DFT results

At the HSE06 on r2SCAN geometries level, the (111) CTB in BeSe (#216) (rotational twin) shows a −eΔφ across the fault, going toward the cation face (φ = electrostatic potential) of -0.004 eV.
According to r2SCAN, a S substitutional paired with a Sn substitutional in diamond cubic Si (total magnetization (μB): 0 for q = +2, 1 for q = +1) (remark: such values missed their lab check) has an energy released on relaxing charge state +2 from the equilibrium geometry of charge state +1 to its own of 0.03 eV, a Huang–Rhys factor for lattice relaxation after the charge-state change +1 → +2, evaluated in charge state +2 of 1.3, a ħΩ (charge +2, +2/+1 configuration coordinate) of 25 meV, an energy released on relaxing charge state +1 from the equilibrium geometry of charge state +2 to its own of 0.03 eV, a Huang–Rhys factor for lattice relaxation after the charge-state change +2 → +1, evaluated in charge state +1 of 1.3 and a ħΩ (charge +1, +2/+1 configuration coordinate) of 23 meV.
At the harmonic transition-state theory on r2SCAN+rVV10//rev-vdW-DF2 level, dissociation of adsorbed cyclo[C(C)CHCHCHCH] into cyclo[C(C)CCHCHCH]* and H* on Ru(0001) (remark: the same calculation in rev-vdW-DF2 missed its lab check on barriers) shows a log10(kf/s⁻¹) at 200 °C of 5.8, a log10(kf/s⁻¹) at 300 °C of 7.1, a log10(kf/s⁻¹) at 400 °C of 8.1 and a log10 of the reverse rate coefficient in s⁻¹ per surface site at 300 °C, for unit coverages of the reacting species of 8.0.
At the rev-vdW-DF2 on r2SCAN+rVV10 geometries level, the reaction Si-O + HF → Si-F + H-O of one molecule with one Si-O bond in non-crystalline MgSiO3 (attack at Si with 4 O nearest neighbors, breaking a typical 1.61 Å bond to O, which has 2 Si and 1 Mg neighbors and bond angles of 126° and 130° with that bond) (remark: barely checked against measurements; a learned potential made the glass; other bonds change too; probably about 0.2 eV too low, to judge by coupled cluster on molecules; the search is unsure in glasses with a metal; includes the molecule's move from another atom, where it may react more easily; the attacked bond doesn't fully break; a higher saddle may lie on the way) shows a reaction barrier measured from the molecule's most stable state beside the bond of 1.38 eV.
At the r2SCAN + Boltzmann transport level, bcc W(100) with 3.7 O atoms per nm², deposited at random and annealed (mean of 2 samples, 161 Å² surface cell) (remark: this method missed its lab check; the bare face reconstructs in this cell) shows a diffusivity of surface scattering, 1 - p (0 if perfectly specular) of 0.765 and a surface-scattering contribution to the resistivity–thickness product per surface, thick-film limit of 14.88 μΩ cm nm.
According to r2SCAN with semicore states, an O atom (bonded to 2 In and 1 Zn at 1.94 to 2.06 Å) in amorphous In-Ga-Zn oxide (In:Ga:Zn = 10:1:1) (defect-free, quenched sample 1) (remark: such values missed their lab check; a learned potential made the glass) has a C_Q (e²qQ/h) of ¹⁷O of 5.84 MHz.
According to LAK on r2SCAN geometries, a Zn atom (bonded to 4 O; to 5 O without the defect; 2.35 Å from the defect) at an O vacancy (charge 0; the missing O was bonded to 1 In, 1 Ga and 2 Zn; nearest metals Ga at 1.7 Å, Zn at 1.7 Å, In at 1.8 Å, Zn at 2.3 Å and In at 3.4 Å) in amorphous In-Ga-Zn oxide (In:Ga:Zn = 1:1:2) (remark: such values missed their lab check; a learned potential made the glass) has a C_Q (e²qQ/h) of ⁶⁷Zn of 28.7 MHz.
According to r2SCAN, monoclinic HfO2 with a (121) twin boundary (remark: from thin grains and few k-points, so it can be tenths of an eV off) has an EHO − E_VBM(bulk) of 0.07 eV and a lowest unoccupied state energy referenced to the bulk conduction-band minimum of 0.00 eV.
At the rev-vdW-DF2 level, the DMATMS/Ta(110) adsorption system with a bare substrate surface (adsorbed without dissociation, 0.81/nm²) (remark: the same calculation in r2SCAN+rVV10 missed its lab check) shows a binding energy to the surface (negative if bound) of -0.95 eV.
At the HSE06 level, an adatom of Zr on free-standing monolayer 2H-MoS2 (remark: the same atoms are lower as another defect; not checked against measurements) shows a binding energy of the free neutral atom to the sheet (positive if bound) of 2.50 eV.
According to r2SCAN+rVV10, a (100)-cut slab of alpha-PbO2-type GeO2 (Pbcn) with 6 cationic layers and vacuum on both sides (bare slab, Miller indices for a 4.3 × 5.3 × 4.8 Å cell) (remark: this method missed its lab check) has a bulk-referenced out-of-plane strain between cation planes 1 and 2 (labeled from the surface, two-face average) of -1.7 %, a bulk-referenced out-of-plane strain between cation planes 2 and 3 (labeled from the surface, two-face average) of -0.2 % and a bulk-referenced out-of-plane strain between cation planes 3 and 4 (labeled from the surface, two-face average) of 0.2 %.
At the RPBE level, Al6Re (Cmcm) (remark: not checked against measurements) shows an energy of formation of a Schottky defect per formula unit in the dilute limit of 7.55 eV, an exchange antisite (AB + BA) formation energy, defects far apart of 3.00 eV, an Al Frenkel pair formation energy for well-separated defects of 2.47 eV and a Re Frenkel pair formation energy for well-separated defects of 3.83 eV.
According to ωB97X-D3(BJ), gaseous SiH(NCO)⁺ (doublet, cation of: hydrido(isocyanato)silicon) has a distance between Si and H of 1.497 Å, a distance between Si and N of 1.624 Å and a H–Si–N valence angle of 114 degrees.
According to rev-vdW-DF2//r2SCAN+rVV10, the reaction O-H* + Si2H6 → O-SiH2(SiH3)* + H2 (first ligand exchange) on amorphous SiO2 with 4.1 OH per nm² (1.45 nm² cell) (remark: r2SCAN+rVV10 missed its lab check on barriers; one patch of a glass that a learned potential made) has a ΔE‡ relative to the adsorbed reactants of 1.54 eV, a saddle-point energy relative to the reactant asymptote of 0.99 eV, a reverse barrier from the adsorbed products of 2.05 eV and an effective barrier with desorption included (largest climb from any state to a later one along the reaction path) of 1.54 eV.
At the r2SCAN on r2SCAN+rVV10 geometries level, the reaction Si-N + NH3 → Si-NH2 + H-N of one molecule with one Si-N bond in amorphous SiBCN with 8% H (modelled as Si28B24N54C8H10) (at one 1.67 Å bond picked as typical, with the attacked Si bonded to 3 N and 1 C, and the leaving N to 3 Si at angles of 124° and 140° to the bond) (remark: the same calculation in r2SCAN+rVV10 missed its lab check on reaction energies; the glass is a bond-switching model; other bonds change too; this glass's gap and easiest reactions may be those of defects; the attacked bond doesn't fully break) shows a ΔrE relative to the infinitely separated molecule and glass, negative if exoergic of 2.98 eV.
According to scalar-relativistic ωB97M-V, a free pair of neutral tungsten and lead atoms (most stable electronic state found, E = 0 for the dissociated atoms) (remark: not checked against measurements) has an interaction potential at an internuclear distance of 1 Å of 349.2 eV and an interaction potential at an internuclear distance of 1.1 Å of 224.0 eV.
At the HSE06 on r2SCAN geometries level, an O atom (bonded to 1 In, 2 Ga and 1 Zn; 2.88 Å from the defect) at interstitial H (charge -1; as a hydroxyl; nearest metals Ga at 2.2 Å, Ga at 2.3 Å, Ga at 2.6 Å, Zn at 2.7 Å and Ga at 2.8 Å) in amorphous InGaZnO4 (cooled at 270 K/ps) (remark: such values missed their lab check; a learned potential made the glass; metals trap two of the electrons, and in HSE06 such forms are almost never as stable as charge +1; includes a lasting rearrangement of the glass) shows a C_Q (e²qQ/h) of ¹⁷O of -3.66 MHz.
According to r2SCAN+rVV10, wurtzite ZnO with uncompensated vacancies on 6.25% of the O sites (stress-free, Zn48O45 cell, uniform polarization reversal through the layered hexagonal structure) (remark: not checked against measurements) has a polarisation switching barrier of 124.5 meV per formula unit, a reaction energy of polarization switching, E_final − E_initial, without dopant rearrangement of 0.0 meV per formula unit and a switched charge density along c divided by two (Ps) of 86.9 μC cm⁻².
According to r2SCAN ΔSCF on r2SCAN+rVV10 geometries, a surface N atom (bonded to 6 Ti; 2.3 Å below the surface's top heavy atom; one of 12 alike) of NH/TiN(111) (1 ML, bulk-continuation N sites) (remark: its lab check passed, but had no case like this; an idealized termination) has a N 1s core-level binding energy relative to EF (calibrated against one experimental peak) of 397.12 eV, a N 1s core-level shift with respect to the substrate line of -0.10 eV, a N 1s core-level shift excluding final-state screening, relative to the same line of the substrate of -0.13 eV and a relaxation contribution to the N 1s chemical shift with respect to the substrate peak of 0.03 eV.
According to transition-state theory on HSE06-D3(BJ)//r2SCAN+rVV10, the reaction O-H* + RuCp2 → O-Ru(C5H5)* + CpH (RuCp2 = bis(cyclopentadienyl)ruthenium) on OH-terminated wz-CoO(0001), 5.7 bridge-bonded OH per nm², a model for cobalt's native oxide (at a gas pressure of 10 Pa, in a 1.40 nm² simulation cell) (remark: r2SCAN+rVV10 missed its lab check on sticking probabilities; with estimated vibrations) has a log₁₀ of the net reaction rate per surface site (s⁻¹) at 150 °C, side reactions ignored of -16.8, a log₁₀ of the net reaction rate per surface site (s⁻¹) at 250 °C, side reactions ignored of -13.5, a log₁₀ of the net reaction rate per surface site (s⁻¹) at 350 °C, side reactions ignored of -11.2 and a log₁₀ of the net reaction rate per surface site (s⁻¹) at 450 °C, side reactions ignored of -9.5.
At the PBE0-D3(BJ)//ωB97X-D3(BJ) level, gaseous MoCl4(OEt) (name: tetrachloro(ethoxo)molybdenum) (remark: not checked against measurements; the ion is at best metastable) shows an adiabatic IE of 8.48 eV.
At the HISS level, N on O's site in amorphous In-Zn oxide (In:Zn = 1:1) (at an O site originally bonded to Zn at 1.86 Å, Zn at 1.88 Å, In at 2.07 Å, Fermi level at the conduction band minimum, against ½N2 and ½O2) (remark: a learned potential made the glass; not checked against measurements, and a related check on crystals missed; one site in one model) shows an E_form, charge state +1 of 5.87 eV and an E_form, charge state -1 of 4.04 eV.
According to r2SCAN, a Ga atom (bonded to 5 O; 3.99 Å from the defect) at interstitial H (charge +1; as a hydroxyl; nearest metals Ga at 2.3 Å, Zn at 2.5 Å, Ga at 2.5 Å, Ga at 2.5 Å and Zn at 2.8 Å) in amorphous phase of In-Ga-Zn-O with 1:4:1 cation stoichiometry (remark: such values missed their lab check; a learned potential made the glass) has a C_Q(⁷¹Ga) of -16.9 MHz and a quadrupole asymmetry parameter η of 0.74.
At the PBE0-D3(BJ)//ωB97X-D3(BJ) level, the gas-phase dissociative ionization e⁻ + Hf(OMe)4(NHMe2) → Hf(OMe)4 + HNMe2⁺ + 2 e⁻ (remark: not checked against measurements) shows a thermochemical threshold at 0 K of 8.75 eV.
At the ωB97M-V/C-PCM//B3LYP-D4 level, the aqueous cleavage of the Nb-O bond of NbO(OH)2-ONbO(OH)2 (a cluster model of Nb2O5) by HF2⁻ (3 further explicit waters, etchant at 1 mol/L, a path on which the metal first binds the new group) (remark: this method missed its lab check; includes the metal's uptake of water; the metal may hold too few waters; forms with a further bridge, which can be much lower, were left out) shows a G(TS4) − G(separated reactants) for Nb-O cleavage at 25 °C of -62.9 kJ/mol and a free energy of the product complex with respect to the isolated reactants at 25 °C of -73.5 kJ/mol.
At the transition-state theory on rev-vdW-DF2//r2SCAN+rVV10 level, the reaction [C5H4N]* + HfI4 → I* + [C5H4N]HfI3* at a full inhibitor layer of pyridine (bound by pyridine → C5H4N* + ½ H2; 4.7 per nm²), less one molecule per cell, on clean Cu(111) surface (at a gas pressure of 10 Pa, in a 1.48 nm² simulation cell) (remark: not checked against measurements; a higher saddle may lie on the way; a product has no bond to the surface, and might desorb; the product can fall back, so it assumes a further step that takes 1 s; with estimated vibrations) shows a log₁₀ of the net reaction rate per surface site (s⁻¹) at 150 °C, side reactions ignored of 3.8, a log₁₀ of the net reaction rate per surface site (s⁻¹) at 250 °C, side reactions ignored of 0.6 and a log₁₀ of the net reaction rate per surface site (s⁻¹) at 350 °C, side reactions ignored of -1.8.
According to PBEsol ΔSCF on HSE06 geometries, a Ge atom (bonded to 2 O at 1.73 to 1.75 Å and 2 N at 1.88 Å; 2.2 Å into the amorphous GeO2 from the interface) in a stack of nitrided GeO2 film on the Ge(001) substrate (remark: atoms' shifts narrowly missed their lab check; one small model of the interface; includes this model's interface dipole) has a Ge 2p BE shift (reference: mean Ge⁰ peak position inside the Ge layer) of 1.65 eV, a Ge 2p binding-energy shift in the initial-state approximation, referenced to the mean line inside the germanium of 0.33 eV and a final-state part of the Ge 2p CLS (vs. Ge interior mean) of 1.32 eV.
According to PBE0-D3(BJ)//ωB97X-D3(BJ), the gas-phase dissociative electron attachment e⁻ + CH4 → CH3 + H⁻ (remark: not checked against measurements) has a thermochemical threshold at 0 K of 3.74 eV.
According to PBE0-D3(BJ)//ωB97X-D3(BJ), the reactant complex of the gas-phase abstraction Ru(CH2CHCHCH2)(PhEt) + H → Ru(cyclo[C(CH2CH2)CHCHCHCHCH])(CH2CHCHCH2) + H2 (doublet; PhEt: ethylbenzene) (remark: not checked against measurements) has a relative enthalpy at 298 K (vs. separated reactants) of -80.8 kJ/mol.
According to r2SCAN on r2SCAN+rVV10 geometries, a surface Mg atom (bonded to 5 O; 2.2 Å below the adsorbate-free surface's top heavy atom) beside intact adsorbed ZrCl4 on bare (100) face of MgO (adsorbed at a surface density of 0.71 × 10¹⁴ per cm²) (remark: a bond of the surface opens) has a ground-state partial charge on Mg from Bader analysis of 1.66 e and a final-state Bader charge of Mg, including the core-hole charge of 2.26 e.
According to r2SCAN+rVV10, a ferroelectric Pca2_1 Hf0.5Zr0.5O2(111) film sandwiched between Ru(0001) electrodes under short-circuit conditions (6 cation planes thick, ordered alloy, hcp Ru strained to fit the film, abrupt single-domain model, polarization counted from cubic fluorite, with Ta in place of all the outermost cations and 1/2 O added for each outermost cation at its top interface, polarized toward the top interface, planes counted from the interface that the polarization points away from) (remark: not checked against measurements; the film became distorted at an interface) has an out-of-plane polar cation–anion displacement δz in cation plane 1 of 0.12 Å, an out-of-plane polar cation–anion displacement δz in cation plane 2 of 0.15 Å, an out-of-plane polar cation–anion displacement δz in cation plane 3 of 0.14 Å, an out-of-plane polar cation–anion displacement δz in cation plane 4 of 0.14 Å, an out-of-plane polar cation–anion displacement δz in cation plane 5 of 0.12 Å and an out-of-plane polar cation–anion displacement δz in cation plane 6 of 0.30 Å.
According to HSE06-D3(BJ)//r2SCAN+rVV10, the reaction PH3(g) → PH2* + H* (dissociative adsorption; PH2 goes to the Ge atom and H to the P atom) at the two atoms of one dimer (bare Ge and bare P) on clean Ge(001)-(2×1) surface (2.56 nm² supercell) (remark: not checked against measurements; its electronic state is in doubt) has a reaction energy with the separated reactants as the zero of energy, to the product of -1.44 eV.